| Crystal | Symmetry | System | Method | Remark | Isotropic ⁹¹Zr hyperfine coupling a [MHz] |
|---|---|---|---|---|---|
| monoclinic ZrO2 | P21/c, monoclinic | O_{i} center, charge -1, spin 1/2, about C1 symmetry, nucleus: Zr with 8 O at 2.08 to 2.33 Å, 2.11 Å from the atom with the most spin | r²SCAN on HSE06 geometries | this charge is never the stable one; the isotropic part is numerically unsure by about 3 MHz; the isotropic part lacks core polarization; in a test radical the isotropic part was over 25% off the all-electron value | 14.2 |